Calculations on YPd7 (Fm-3m) with r²SCAN yield a reflectance at a wavelength of 450 nm of 51 %, a reflectance at a wavelength of 550 nm of 54 %, a reflectance at a wavelength of 633 nm of 58 % and a reflectance at a wavelength of 650 nm of 60 %.